First-principles data

DFT (PBEsol) run on CaCu2GeSi in I4mm (remark: without LO-TO splitting) finished: highest-frequency Γ mode without LO–TO splitting = 342 1/cm
MACE-MPA-0+D3(BJ) (machine-learned potential) run on monoclinic InAlSi₂S₆ in Cm, monoclinic, [100] axis strained uniaxially by +2.4% (remark: without LO-TO splitting) finished: highest-frequency Γ mode without LO–TO splitting = 503 1/cm